Simulation summary

When Ga2 Ti5 Zn1 (I4/mmm) is calculated with WC, the theoretical electronic band gap is 0.00 eV.
We ran r²SCAN on O8 S1 Te1 Zn2 (P-4m2) and found that its enthalpy of formation is -1.25 eV/atom.
We ran r²SCAN on Au3InSb2 (Cmcm) (+2% uniaxial strain along [100]) and found that its reflectance (589 nm) is 78.01 %, its refractive index at 589 nm is 1.799, its optical constant k at λ = 589 nm is 4.989 and its optical constant k at λ = 193 nm is 1.818.
When Al6 Cu1 Ru2 (C2/c) is calculated with HSE, the mean density of states in a window of roughly ±0.4 eV centred on E<sub>F</sub> is 0.382 states/eV per atom.
When Fe1 Mn3 Ni6 Pt2 (Pmm2) is calculated with GGA-PBEsol, the average volume per atom is 11.8 Å³ per atom.
When caesium hexafluoroiridate(IV) (Cs<sub>2</sub>IrF<sub>6</sub>) (P-3m1) is calculated with DFT-LDA, the mean density of states in a window of roughly ±0.2 eV centred on E<sub>F</sub> is 0.889 states/eV per atom, the near-E<sub>F</sub> spin polarization is -97.13 % and the maximum atom-resolved spin moment is 0.483 Bohr magnetons.
When Bi1 Li6 O8 Ta1 (Fmm2) is calculated with HSE, the conduction-band effective mass is 1.05 m₀.
When Mo3 S5 Ta1 Te3 (P3m1) is calculated with DFT-LDA, the theoretical electronic band gap is 0.00 eV.